Simulation summary

α-cristobalite SiO2(101) with 4.9 single silanols per nm², reaction O-Si(SiCl3)Cl2* + iPrOH → O-Si(SiCl3)Cl(OiPr)* + HCl (co-reactant's ligand exchange; following O-H* + Si2Cl6 → O-Si(SiCl3)Cl2* + HCl; the grafted Si is bonded to one O of the surface; SiCl3 = trichlorosilyl), 1.63 nm² cell / transition-state theory on HSE06-D3(BJ)//r2SCAN+rVV10 with a ωB97M-V cluster correction (remark: r2SCAN+rVV10 missed its lab check on barriers; a higher saddle may lie on the way) / log10 reaction rate (s⁻¹ per free site, from the gas, 1 Torr, 100 °C) 1.8 / log10 reaction rate (s⁻¹ per free site, from the gas, 1 Torr, 200 °C) 1.2 / log10 reaction rate (s⁻¹ per free site, from the gas, 1 Torr, 300 °C) 0.8 / log10 reaction rate (s⁻¹ per free site, from the gas, 1 Torr, 400 °C) 0.6 / log10 surface reaction rate constant (s⁻¹, from the adsorbed state, 100 °C) 3.3 / log10 surface reaction rate constant (s⁻¹, from the adsorbed state, 200 °C) 5.0